DFT results

Task: estimate the GGA-PBEsol result for Pd3Pt2Ni3 (space group R3m) (no spin).
Answer: density of states within about 0.4 eV of the Fermi energy 1.970 states/eV per atom and total energy relative to the FM-initialised calculation 61.75 meV per Ni atom